DFT results

## c-boron nitride, C(B)-O(N), charge -1, spin 1/2, about Cs symmetry, nucleus: B with 1 O at 1.52 Å, 2 N at 1.57 Å and 1 C at 1.58 Å, 1.58 Å from the atom with the most spin
r2SCAN on HSE06 geometries results
remark: in a test radical the isotropic part was over 25% off the all-electron value
a_iso(¹¹B): -17.9 MHz
A_dip(¹¹B) (A∥ = A_iso + 2A_dip): -1.42 MHz